Calculated properties

formula, symmetry, system, theory, lowest optical phonon at the zone centre (negative if imaginary) [cm⁻¹]
rhombohedral In4BP3Sb2, No. 160, -, PET-OMat-S (machine-learned potential), 23.68
wurtzite lithium chloride, -, +3% shear strain between [0001] and [11-20], PET-MAD-S 1.6 (machine-learned potential), 67.77
YGaN2, P-4m2, on the lattice of InGaN2, PBE, 155.4
trigonal Fe6SnPb2Si3, No. 156, -, PET-OMat-S (machine-learned potential), 54.34
tetragonal GaAs (gallium arsenide), No. 107, at 1.5 GPa, optB88-vdW, 142.0
cubic Na3AsSe4, No. 217, on the lattice of Na3PSe4, PBEsol, 54.60
rhombohedral LiGaS2 (lithium thiogallate), No. 160, -, SevenNet-0 (machine-learned potential), 70.97
hexagonal-diamond Ge, P63/mmc, -, PBEsol, 48.46